Compound; Symmetry; System; Functional; Result
tetragonal BeLi2S4Si; I-4, no. 82; -; HSE06 hybrid DFT; phonon thermal conductivity in the direction of highest conductivity at room temperature from HSE06 Boltzmann transport calculations 16.81 W m⁻¹ K⁻¹
orthorhombic Cu2In2S5Zn; C2221, no. 20; carriers: holes, per-atom: 0.1; r2SCAN meta-GGA; "superconducting critical temperature T_c at a hole concentration of 0.1 per atom in r2SCAN 0.0 K; T_c (anisotropic, r2SCAN, 0.1 holes/atom) 0.0 K; r2SCAN electron-phonon coupling constant λ at a doping of 0.1 holes per atom 0.18; r2SCAN ω_ln for hole doping of 0.1 per atom 13.1 meV"